Computed values

Formula  Space group  Theory  Result
TiNbPt$_{2}$  P4/mmm, tetragonal  DFT (r2SCAN)  magnitude of the Ti quadrupole coupling constant 0.373 MHz; frequency of the uppermost Ti NQR line 0.080 MHz; V$_{zz}$ at the Nb nucleus 0.88 ×10²¹ V/m²
Li$_{4}$CrOsO$_{6}$  C2, monoclinic  r²SCAN+U  magnitude of the Os quadrupole coupling constant 45.5 MHz; frequency of the uppermost Os NQR line 24.6 MHz
LaAu$_{3}$Te$_{3}$  R$\bar{3}$, rhombohedral  r²SCAN+rVV10  magnitude of the Au quadrupole coupling constant 259 MHz; frequency of the uppermost Au NQR line 138 MHz
Sr2Ir2In  C2/c  DFT (r2SCAN)  magnitude of the Ir quadrupole coupling constant 233 MHz; frequency of the uppermost Ir NQR line 122 MHz